Cu3 Mn1 Pt4 (R-3m, no. 166) by DFT-r2SCAN -> bulk modulus 207 GPa
pilsenite (Bi4Te3), start: HSE06 by G0W0@HSE06 with spin-orbit coupling -> energy margin of the topological classification (G0W0) 0.10 eV
Cd2ZnS3 (Imm2), (130) surface by DFT-r2SCAN -> surface energy σ 0.65 J/m^2
half-Heusler NaCdAs by DFT-r2SCAN -> E_f -0.48 eV atom⁻¹